Task: estimate the vdW-DF3-opt1 result for ordered Hg0.25Zn0.75Te (I-42m).
Answer: atomic volume 29.4 Å^3/atom

Task: estimate the GGA-PBEsol result for B2PbSe4 (I422).
Answer: cell parameter a 7.413 Å, unit cell dimension c 5.470 Å, ρ 6.019 g/cc and mean nearest-neighbor separation 2.221 Å

Q: What does GGA-PBEsol give for CdSSeSr (R3m) (remark: without LO-TO splitting)?
A: The highest-frequency Γ mode without LO–TO splitting is 218 cm⁻¹.

Task: estimate the r²SCAN result for ordered Cd0.5Hg0.5S (P4/mmm).
Answer: density of states N(E) averaged over approximately EF ± 0.2 eV 0.236 states/eV per atom, mean Fermi velocity ⟨vF⟩ 4.769 10⁵ m/s, isotropic shear modulus μ (Hill approximation) 26.88 GPa, VRH-averaged elastic modulus E 72.51 GPa, elastic tensor component C11 119.3 GPa and elastic tensor component C12 57.20 GPa